Simulation summary

DFT-r2SCAN predicts that a Ga atom (bonded to 4 O; 2.86 Å from the defect) at interstitial H (charge +1; as a hydroxyl; nearest metals Ga at 2.4 Å, In at 2.6 Å, Ga at 2.8 Å, Ga at 2.9 Å and Zn at 3.0 Å) in amorphous form of InGaZnO4 (remark: not checked against measurements; a learned potential made the glass; includes a lasting rearrangement of the glass; without the cell's charged background, about 0.2 eV higher per unit of positive charge; with the core hole its sign may differ) has a Ga 1s XPS binding energy shift (initial-state approximation) referenced to the mean of all Ga sites in the defect-free film of 0.17 eV and an initial-state chemical shift of the Ga 1s XPS binding energy from the same atom's defect-free value of -0.07 eV.